| Crystal | Symmetry | System | Method | Remark | Result |
|---|---|---|---|---|---|
| lanthanum copper oxide (La2Cu2O5) | P42/m, no. 84 | barium replacing lanthanum, 1 in 8 | DFT (PBEsol) | - | substitution energy 2.80 eV |
| lanthanum iridium rhodium germanide (La2Ir4RhGe3) | C222, no. 21 | platinum replacing iridium (site 1 of 3), 1 in 12 | DFT (PBEsol) | doubtful: it relaxed to a cell whose proportions differ from the given one's by over 8% | density of states within about 0.4 eV of the Fermi level 0.606 states/eV per atom |
| AlInPSb | P3m1, no. 156 | bismuth replacing antimony (next to 1 Al and 3 In), 1 in 18 | r2SCAN50 | - | theoretical widest gap near the Fermi level 2.733 eV; theoretical gap between filled and empty levels 2.733 eV |
| L12 InPt3(311) surface | Pm-3m, no. 221 | 3.6 Å film | r2SCAN+SOC | - | density of states within about 0.2 eV of the Fermi level 0.834 states/eV per atom |
| CsLiPbSe2 | C2/m | - | DFT (LDA) | - | mean electron effective mass 0.42 electron masses |
| calcium zirconate (CaZrO3) | R-3, no. 148 | (10-11) face, 9.2 Å film | LAK | doubtful: it includes the strain energy of another functional's geometry | surface energy 1.42 J/m² |
| hafnium titanium oxide (Hf2TiO6) | P42/mnm, no. 136 | antimony replacing titanium, 1 in 4 | DFT (r2SCAN) | doubtful | substitution energy 6.69 eV |
| barium disilicide (BaSi2) | P4332, no. 212 | gold replacing silicon, 1 in 16 | DFT (r2SCAN) | doubtful | substitution energy -0.93 eV |